Computed values

When migration of the complex of substitutional Cu and a vacancy on Al sites along the Σ3 (112) symmetric tilt grain boundary about [1-10] in CsCl-structured IrAl is calculated with DFT (r2SCAN) (remark: not checked against measurements), the segregation energy relative to the same defect in bulk IrAl (negative = favourable) is 0.53 eV.